Calculated properties

Calculations on gaseous TaCl4 (name: tantalum tetrachloride) with binary-encounter-Bethe (BEB) theory on G0W0 levels//ωB97X-D3(BJ) (remark: not checked against measurements) yield an electron-impact ionisation rate coefficient for Maxwellian electrons at kT = 2 eV of 4.9e-16 m³/s, an electron-impact ionisation rate coefficient for Maxwellian electrons at kT = 3 eV of 3.8e-15 m³/s, an electron-impact ionisation rate coefficient for Maxwellian electrons at kT = 5 eV of 2.5e-14 m³/s and an electron-impact ionisation rate coefficient for Maxwellian electrons at kT = 10 eV of 1.3e-13 m³/s. Calculations on gaseous SbFBr2 (name: dibromofluoroantimony) with binary-encounter-Bethe (BEB) theory on G0W0 levels//ωB97X-D3(BJ) (remark: not checked against measurements) yield an electron-impact ionisation rate coefficient for Maxwellian electrons at kT = 2 eV of 3.7e-16 m³/s, an electron-impact ionisation rate coefficient for Maxwellian electrons at kT = 3 eV of 3.2e-15 m³/s, an electron-impact ionisation rate coefficient for Maxwellian electrons at kT = 5 eV of 2.1e-14 m³/s and an electron-impact ionisation rate coefficient for Maxwellian electrons at kT = 10 eV of 1e-13 m³/s. Calculations on gaseous Sn(SiH3)2 (name: bis(silyl)tin) with binary-encounter-Bethe (BEB) theory on G0W0 levels//ωB97X-D3(BJ) (remark: not checked against measurements) yield an electron-impact ionisation rate coefficient for Maxwellian electrons at kT = 2 eV of 1.1e-15 m³/s, an electron-impact ionisation rate coefficient for Maxwellian electrons at kT = 3 eV of 6.6e-15 m³/s, an electron-impact ionisation rate coefficient for Maxwellian electrons at kT = 5 eV of 3.4e-14 m³/s and an electron-impact ionisation rate coefficient for Maxwellian electrons at kT = 10 eV of 1.4e-13 m³/s. Calculations on gaseous ReO(NMe2) (name: (dimethylamido)oxorhenium) with binary-encounter-Bethe (BEB) theory on G0W0 levels//ωB97X-D3(BJ) (remark: not checked against measurements) yield an electron-impact ionisation rate coefficient for Maxwellian electrons at kT = 2 eV of 1e-15 m³/s, an electron-impact ionisation rate coefficient for Maxwellian electrons at kT = 3 eV of 5.8e-15 m³/s, an electron-impact ionisation rate coefficient for Maxwellian electrons at kT = 5 eV of 2.9e-14 m³/s and an electron-impact ionisation rate coefficient for Maxwellian electrons at kT = 10 eV of 1.2e-13 m³/s. With binary-encounter-Bethe (BEB) theory on G0W0 levels//ωB97X-D3(BJ), we obtain for gaseous Zn(NH2) (name: amidozinc) (remark: not checked against measurements) an electron-impact ionisation rate coefficient for Maxwellian electrons at kT = 2 eV of 4.1e-16 m³/s, an electron-impact ionisation rate coefficient for Maxwellian electrons at kT = 3 eV of 2.4e-15 m³/s, an electron-impact ionisation rate coefficient for Maxwellian electrons at kT = 5 eV of 1.2e-14 m³/s and an electron-impact ionisation rate coefficient for Maxwellian electrons at kT = 10 eV of 4.9e-14 m³/s. With binary-encounter-Bethe (BEB) theory on G0W0 levels//ωB97X-D3(BJ), we obtain for gaseous CI3 (name: triiodomethyl radical) (remark: not checked against measurements) an electron-impact ionisation rate coefficient for Maxwellian electrons at kT = 2 eV of 1.2e-15 m³/s, an electron-impact ionisation rate coefficient for Maxwellian electrons at kT = 3 eV of 7.8e-15 m³/s, an electron-impact ionisation rate coefficient for Maxwellian electrons at kT = 5 eV of 4.1e-14 m³/s and an electron-impact ionisation rate coefficient for Maxwellian electrons at kT = 10 eV of 1.7e-13 m³/s. With binary-encounter-Bethe (BEB) theory on G0W0 levels//ωB97X-D3(BJ), we obtain for gaseous SiH2(iPr) (name: dihydrido(isopropyl)silicon) (remark: not checked against measurements) an electron-impact ionisation rate coefficient for Maxwellian electrons at kT = 2 eV of 4.7e-16 m³/s, an electron-impact ionisation rate coefficient for Maxwellian electrons at kT = 3 eV of 3.3e-15 m³/s, an electron-impact ionisation rate coefficient for Maxwellian electrons at kT = 5 eV of 2e-14 m³/s and an electron-impact ionisation rate coefficient for Maxwellian electrons at kT = 10 eV of 1e-13 m³/s. With binary-encounter-Bethe (BEB) theory on G0W0 levels//ωB97X-D3(BJ), we obtain for gaseous SiH2(OtBu) (name: (tert-butoxo)dihydridosilicon) (remark: not checked against measurements) an electron-impact ionisation rate coefficient for Maxwellian electrons at kT = 2 eV of 4.7e-16 m³/s, an electron-impact ionisation rate coefficient for Maxwellian electrons at kT = 3 eV of 3.5e-15 m³/s, an electron-impact ionisation rate coefficient for Maxwellian electrons at kT = 5 eV of 2.2e-14 m³/s and an electron-impact ionisation rate coefficient for Maxwellian electrons at kT = 10 eV of 1.2e-13 m³/s.